Computed values

magnesium mercury telluride (MgHgTe₂) (space group R3m), (112̄0) face by r2SCAN+rVV10 -> ionization energy 5.5 eV
barium copper antimonide (BaCuSb) (space group P6₃/mmc), (101̄0) face by r2SCAN meta-GGA -> ionization energy 3.4 eV
2H delafossite copper aluminum dioxide, (101̄0) face by r2SCAN meta-GGA -> ionization energy 4.8 eV
KZnAs (space group P4/nmm), (001) surface by r2SCAN meta-GGA -> ionization energy 1.6 eV
lanthanum copper selenide (LaCuSe₂) (space group P2₁/c), (111̄) face by r2SCAN+rVV10 -> ionization energy 5.0 eV
lanthanum beryllium indium sulfide (La₃BeInS₇) (space group P6₃), (101̄0) face by r2SCAN meta-GGA -> ionization energy 5.3 eV
Sr₂CaAlO₄F (space group Fmmm), (111) face by r2SCAN meta-GGA -> ionization energy 5.2 eV
strontium gallium aluminum telluride (SrGaAlTe₄) (space group P4/nbm), (100) face by r2SCAN+rVV10 -> ionization energy 5.8 eV